First-principles data

MoW2ZrC4 (C2/m) / DFT (r2SCAN) / DOS within ~0.2 eV of EF: 0.408 states/eV per atom
Ti4SnSe10 (P-3m1) / rev-vdW-DF2 / volume: 22 Å³ per atom